First-principles data

formula, symmetry, case, functional, remark, log₁₀ c_v for 50% Cl trapping at 100 °C (c_v in vacancies per host atom), log₁₀ c_v for 50% Cl trapping at 400 °C (c_v in vacancies per host atom), log₁₀ c_v for 50% Cl trapping at 800 °C (c_v in vacancies per host atom)
NbN, No. 187, chlorine trapped by the nitrogen vacancy, PBEsol on rescaled r²SCAN geometries, "not checked against measurements; the small cell strains the interstitial, raising its energy", -109.8, -60.6, -37.8